Simulation summary

When BaAl2HfO6 (space group P4/mmm) (external pressure of 6 GPa) is calculated with PBE, the lowest zone-center optical phonon frequency (negative if imaginary) is -216.7 1/cm.